Calculated properties

Crystal, Space group, Case, Functional, Result
orthorhombic TiNb6In, No. 38, at p = 3 GPa, PBEsol, N(E) within ~0.2 eV of E_F 0.907 states/eV per atom
monoclinic Pt3Ag7, No. 12, (001)-plane biaxial strain: +0.75%, PBEsol, N(E) within ~0.2 eV of E_F 0.377 states/eV per atom; total energy per atom referenced to zero strain 1.058 meV/atom; average in-plane stress (tensile positive) 1.393 GPa
BaLaTi2N5, P4/mmm, -, WC, N(E) within ~0.2 eV of E_F 0.602 states/eV per atom
Co3CuAl2, P3m1, at 1.5 GPa, v2-sregTM, N(E) within ~0.2 eV of E_F 0.645 states/eV per atom; spin polarisation of the electronic states near the Fermi level -35.96 %; maximum local spin moment 1.468 μ_B
orthorhombic niobium trialuminide, No. 25, -, PBEsol, N(E) within ~0.2 eV of E_F 0.375 states/eV per atom; mean Fermi speed 3.885 10⁵ m/s; energy difference ΔE with respect to the Pm-3m phase 24.69 meV/atom
monoclinic AgCu2Sn5, No. 8, -, rev-vdW-DF2, N(E) within ~0.2 eV of E_F 0.398 states/eV per atom
BaAlGe, P-6m2, -, rev-vdW-DF2, N(E) within ~0.2 eV of E_F 0.544 states/eV per atom; mean Fermi speed 4.607 10⁵ m/s
orthorhombic RuCoAl, No. 63, -, PBEsol, N(E) within ~0.2 eV of E_F 0.956 states/eV per atom; spin polarisation of the electronic states near the Fermi level -16.34 %; maximum local spin moment 1.493 μ_B
tetragonal V2PdAu, No. 123, -, r2SCAN, N(E) within ~0.2 eV of E_F 1.005 states/eV per atom; mean Fermi speed 3.024 10⁵ m/s; modulus of rigidity (Hill average) 92.88 GPa; VRH Young's modulus 242.3 GPa; C11 272.6 GPa; C12 197.4 GPa
orthorhombic Co4Ni2Pd3, No. 71, using the Ir4Ni2Pd3 cell parameters, r2SCAN, N(E) within ~0.2 eV of E_F 0.718 states/eV per atom; spin polarisation of the electronic states near the Fermi level -60.06 %; maximum local spin moment 2.163 μ_B
Sc2CrAg, P4/mmm, -, vdW-DF-cx, N(E) within ~0.2 eV of E_F 0.897 states/eV per atom; mean Fermi speed 2.829 10⁵ m/s; spin polarisation of the electronic states near the Fermi level -43.77 %; maximum local spin moment 2.251 μ_B
Co2Ni2GeSi, P4mm, on the lattice of Pt2Ni2GeSi, LDA, N(E) within ~0.2 eV of E_F 1.424 states/eV per atom; spin polarisation of the electronic states near the Fermi level -65.00 %; maximum local spin moment 0.695 μ_B